When a La_Al center in corundum (Al2O3) (charge +2, spin 1, about C1 symmetry, nucleus: O with 3 Al at 1.88 to 2.00 Å and 1 O at 2.12 Å, with the most spin, mean of 2 alike) is calculated with r²SCAN on HSE06 geometries, the quadrupole coupling eQVzz/h of ¹⁷O is -7.55 MHz and the net spin on the atom (in its Voronoi cell) is 0.479 electrons.
We ran r²SCAN on HSE06 geometries on a vacancy of Ti in rutile TiO2 in P42/mnm (charge 0, spin 1, about C1 symmetry, nucleus: O with 1 O at 1.21 Å, part of the defect and with the most spin) (remark: the state is in doubt) and found that its quadrupole coupling eQVzz/h of ¹⁷O is -8.78 MHz and its net spin on the atom (in its Voronoi cell) is 1.023 electrons.
When a N_O-v_Zn pair in ZnO (charge -2, spin 1/2, about Cs symmetry, nucleus: O with 3 Zn at 1.88 Å, 3.64 Å from the atom with the most spin) is calculated with r²SCAN on HSE06 geometries, the quadrupole coupling eQVzz/h of ¹⁷O is 4.23 MHz and the net spin on the atom (in its Voronoi cell) is 0.005 electrons.
We ran r²SCAN on HSE06 geometries on a vacancy of Ga next to a vacancy of O in InGaZnO4 in P2/m (Ga and Zn ordered in rows, charge 0, spin 1/2, on the O site with 2 Ga and 2 Zn at a mean 1.99 Å, about C1 symmetry, nucleus: O with 2 Ga at 1.88 to 2.17 Å and 2 Zn at 1.99 to 2.00 Å, 2.55 Å from the atom with the most spin) (remark: the sign means little, as η is near 1) and found that its quadrupole coupling eQVzz/h of ¹⁷O is -2.62 MHz.
When a C_i center in monoclinic ZrO2 (charge +3, spin 1/2, about C1 symmetry, nucleus: O with 4 Zr at 2.12 to 2.27 Å, 3.02 Å from the atom with the most spin) is calculated with r²SCAN on HSE06 geometries (remark: this charge is never the stable one), the quadrupole coupling eQVzz/h of ¹⁷O is -0.77 MHz and the net spin on the atom (in its Voronoi cell) is 0.019 electrons.
We ran r²SCAN on HSE06 geometries on a v_O center in ferroelectric orthorhombic HfO2 (charge +1, spin 1/2, on the O site with 3 Hf at a mean 2.10 Å, about C1 symmetry, nucleus: O with 4 Hf at 2.09 to 2.34 Å, 4.49 Å from the atom with the most spin) (remark: the electron may be partly the host's own; the sign means little, as η is near 1) and found that its quadrupole coupling eQVzz/h of ¹⁷O is 1.01 MHz.
When a v_O-v_Si pair in α-quartz SiO2 (charge -1, spin 1/2, about C1 symmetry, nucleus: O with 2 Si at 1.60 to 1.65 Å, 2.7 Å from the atom with the most spin) is calculated with r²SCAN on HSE06 geometries, the quadrupole coupling eQVzz/h of ¹⁷O is -5.44 MHz and the net spin on the atom (in its Voronoi cell) is 0.011 electrons.
We ran DD-PBE0 on HSE06 geometries on a v_O center in hafnon (HfSiO4) (charge -1, spin 1/2, about Cs symmetry, nucleus: O with 1 Si at 1.69 Å and 2 Hf at 2.09 to 2.23 Å, 3.94 Å from the atom with the most spin, mean of 2 alike) (remark: this charge is never the stable one; the sign means little, as η is near 1) and found that its quadrupole coupling eQVzz/h of ¹⁷O is 2.84 MHz.